ScAlCO (space group R-3m) was studied in HSE06, where its calculated min. direct gap equals 2.45 eV, its density equals 3.59 g cm⁻³ and its energy relative to the most stable decomposition products equals 12 meV per atom.
Within PBEsol, diamond (111) terminated with 2/3 H and 1/3 OH under −0.7% strain is found to have a reaction energy for surface grafting of 0.308 eV per site.
ilmenite-type CaSnO3 was studied in r2SCAN+rVV10, where its ΔEf equals -2.56 eV atom⁻¹.
ZnTe with 30% MgTe, doped with 10^15.87 cm⁻³ N, grown at 1000 °C with anion share 0.45 was studied in VASP (PBEsol with hybrid band edges), where its log₁₀(p/cm⁻³) equals 15.91, its acceptor depth equals 0.0951 eV and its dopant chemical potential relative to saturation equals -0.254 eV.